Calculated properties

compound	space group	method	formation energy per atom [eV atom⁻¹]
WRu2Cu	Pmmm	HSE06 hybrid DFT	0.04
Zr3C2S	P63/mmc	r2SCAN meta-GGA	-1.43
ZnSbTe	Pmn21	N12	0.01
CuRhPt<sub>2</sub>Al<sub>4</sub>	P4mm	GGA-PBEsol	-0.80
CaLuSe<sub>2</sub>	R-3m	r2SCAN meta-GGA	-2.05
WPt<sub>2</sub>	Cmcm	r2SCAN meta-GGA	-0.34
TaZr<sub>2</sub>Se<sub>6</sub>	P-3m1	r2SCAN+rVV10	-1.32
InPO<sub>2</sub>S<sub>2</sub>	P1	SevenNet-0 (machine-learned potential)	-1.16